## ruthenium (space group #194), atomic sulfur adsorbed on the (0001) surface, unreconstructed, B step (close-packed, triangular microfacet) on vicinal (01-19), mean terrace width 10.5 Å, alternating A and B steps, one S per 8.1 Å of step, S at the step bonded to 1 Ru of the step foot, 2 Ru of the terrace and 2 Ru of the step edge
RPBE on rescaled PBEsol geometries results
remark: not checked against measurements
energy relative to the most stable terrace site: 0.19 eV

## iridium (space group #225), atomic hydrogen adsorbed on the (111) surface, H in a mid-terrace fcc site on unreconstructed vicinal (332), coordinated to 3 terrace Ir, close-packed B-type steps (triangular microfacet), terrace width 12.5 Å, one H per 8.1 Å of step
GGA-PBEsol results
remark: not checked against measurements
energy relative to the most stable terrace site: 0.00 eV